Simulation summary

| Compound | Space group | System | Theory | Remark | Result |
|---|---|---|---|---|---|
| m-hafnium oxide | - | tellurium-for-oxygen substitution (Te_O), O site with 3 Hf ligands, mean bond length 2.08 Å, net spin moment 0 μB when the charge is 0 and 1 μB when it is -1 | HSE06 | from an extrapolated curve; such barriers missed their lab check, and real ones can be far lower | Eb,n (classical, CC diagram, q = 0 before capture) 0.05 eV; electron capture barrier from Marcus theory (initial charge state 0) 0.07 eV |
| bixbyite indium oxide | Ia-3 | lithium-for-indium substitution (Li_In), In site with 6 O ligands, mean bond length 2.19 Å, net spin moment 1 μB when the charge is +1 and 0 μB when it is 0 | HISS | the same atoms are lower as another defect; the carrier changes its orbital on the way; the host also self-traps holes; from an extrapolated curve; such barriers missed their lab check, and real ones can be far lower | classical hole-capture energy barrier from the crossing of the configuration-coordinate curves, initial charge 0 0.01 eV |